First-principles data

We ran HSE06 on the (100) intermetallic Mg2YIn3 surface (space group Cmmm, orthorhombic) (9.0 Å thin film) (remark: doubtful: it includes the strain energy of another functional's geometry) and found that its surface energy γ is 0.9 J/m^2.
When Cs2NiCl5 (space group I4mm) is calculated with WC, the calculated max. energy gap near EF is 0.629 eV and the calculated highest occupied to lowest unoccupied eigenvalue gap is 0.629 eV.
We ran HSE06 on Zn(Cu) in scandium copper tin sulfide (ScCuSnS3) (space group P21/m, monoclinic) (1 out of 6) and found that its energy of substitution is 0.7 eV.
When the (0001) surface plane of iron zirconium germanide (Fe6ZrGe4) (space group R-3m, rhombohedral) (19.7 Å thin film) is calculated with r²SCAN (remark: not the ground state), the nearest-neighbor distance averaged over all atoms is 2.534 Å, the extent of the slab's atomic coordinates along the surface normal is 19.15 Å and the closest atom–atom distance is 2.481 Å.
When intermetallic ZnGa4Al5 (space group P-1, triclinic) is calculated with LDA, the density of electronic states g(E) within roughly 0.4 eV on either side of the Fermi level is 0.362 states/eV per atom.
When Va(C)× (next to 2 Nb, 1 Ti and 3 W) in titanium niobium tungsten carbide (TiNb2WC2) (space group Pm, monoclinic) (calculated in a cell of 24 atoms) is calculated with HSEsol, the density of electronic states g(E) within roughly 0.4 eV on either side of the Fermi level is 0.423 states/eV per atom.
When Va(Hf)× in intermetallic Hf2Fe2Zn (space group P4/mbm, tetragonal) (calculated in a cell of 30 atoms) is calculated with PBEsol (remark: doubtful), the total spin magnetic moment of the cell is 9.422 μB.
We ran LDA (VWN) on L12 TaRh3 and found that its density of electronic states g(E) within roughly 0.4 eV on either side of the Fermi level is 0.639 states/eV per atom.